First-principles data

PBEsol, with HSE06's band energies gives AgInSnS4 (space group Imma, #74) a percentage of n-type resistivity due to acoustic-phonon scattering, rounded to the nearest 5% of 0.00 %, an electron transport relaxation time τe of 56 fs, a μn from full matrix elements, maximum over axes of 560 cm²/(V s), an n-type Seebeck coefficient magnitude predicted by that model for 10¹⁸ carriers/cm³ of 240 uV/K, an electron density-of-states effective mass (HSE06) of 0.18 m0 and an electron weighted mobility μw (mobility × DOS mass^(3/2)) of 39 cm²/(V s).
PBEsol, with HSE06's band energies predicts that CdZnSi2P4 (space group I-4) has a percentage of n-type resistivity due to acoustic-phonon scattering, rounded to the nearest 5% of 25 %, an electron transport relaxation time τe of 110 fs, a μn from full matrix elements, maximum over axes of 600 cm²/(V s), an n-type Seebeck coefficient magnitude predicted by that model for 10¹⁸ carriers/cm³ of 340 uV/K, an electron density-of-states effective mass (HSE06) of 0.46 m0 and a μn in the basal plane of a hexagonal, trigonal or tetragonal structure of 590 cm²/(V s).
PBEsol, with HSE06's band energies predicts that Rb2CdSnTe4 (space group I-42m, #121) has a percentage of n-type resistivity due to acoustic-phonon scattering, rounded to the nearest 5% of 10 %, an electron transport relaxation time τe of 18 fs, a μn from full matrix elements, maximum over axes of 85 cm²/(V s), an n-type Seebeck coefficient magnitude predicted by that model for 10¹⁸ carriers/cm³ of 370 uV/K, an electron density-of-states effective mass (HSE06) of 0.38 m0 and a μn in the basal plane of a hexagonal, trigonal or tetragonal structure of 79 cm²/(V s).
PBEsol, with HSE06's band energies predicts that SrTiN2 (space group P4/nmm) has a percentage of n-type resistivity due to acoustic-phonon scattering, rounded to the nearest 5% of 5 %, an electron transport relaxation time τe of 32 fs, a μn from full matrix elements, maximum over axes of 290 cm²/(V s), an n-type Seebeck coefficient magnitude predicted by that model for 10¹⁸ carriers/cm³ of 410 uV/K, an electron density-of-states effective mass (HSE06) of 0.98 m0 and an acoustic-phonon contribution to the hole resistivity, to the nearest 5% of 10 %.
PBEsol, with HSE06's band energies gives TlYS2 (space group R-3m, #166) (carriers: electrons) a percentage of n-type resistivity due to acoustic-phonon scattering, rounded to the nearest 5% of 15 % and an electron density-of-states effective mass (HSE06) of 2.08 m0.
PBEsol, with HSE06's band energies predicts that Ag2WS4 (space group I-42m, #121) has a percentage of n-type resistivity due to acoustic-phonon scattering, rounded to the nearest 5% of 35 %, an electron transport relaxation time τe of 55 fs, a μn from full matrix elements, maximum over axes of 200 cm²/(V s), an n-type Seebeck coefficient magnitude predicted by that model for 10¹⁸ carriers/cm³ of 390 uV/K, an electron density-of-states effective mass (HSE06) of 0.75 m0 and an electron mobility μe parallel to the basal plane of 200 cm²/(V s).
PBEsol, with HSE06's band energies predicts that RaHo2PdO5 (space group P4/mbm, #127) has a percentage of n-type resistivity due to acoustic-phonon scattering, rounded to the nearest 5% of 0.00 %, an electron transport relaxation time τe of 2 fs, a μn from full matrix elements, maximum over axes of 3 cm²/(V s), an n-type Seebeck coefficient magnitude predicted by that model for 10¹⁸ carriers/cm³ of 690 uV/K, an electron density-of-states effective mass (HSE06) of 8.21 m0 and a μn in the basal plane of a hexagonal, trigonal or tetragonal structure of 1 cm²/(V s).
PBEsol, with HSE06's band energies predicts that InSiO3 (space group P-31m, #162) has a percentage of n-type resistivity due to acoustic-phonon scattering, rounded to the nearest 5% of 0.00 %, an electron transport relaxation time τe of 34 fs, a μn from full matrix elements, maximum over axes of 210 cm²/(V s), an n-type Seebeck coefficient magnitude predicted by that model for 10¹⁸ carriers/cm³ of 310 uV/K, an electron density-of-states effective mass (HSE06) of 0.36 m0 and a μn in the basal plane of a hexagonal, trigonal or tetragonal structure of 140 cm²/(V s).
PBEsol, with HSE06's band energies predicts that Cs2RbErO3 (space group C2/m, #12) has a percentage of n-type resistivity due to acoustic-phonon scattering, rounded to the nearest 5% of 0.00 %, an electron transport relaxation time τe of 7 fs, a μn from full matrix elements, maximum over axes of 28 cm²/(V s), an n-type Seebeck coefficient magnitude predicted by that model for 10¹⁸ carriers/cm³ of 370 uV/K, an electron density-of-states effective mass (HSE06) of 0.45 m0 and an electron weighted mobility μw (mobility × DOS mass^(3/2)) of 8 cm²/(V s).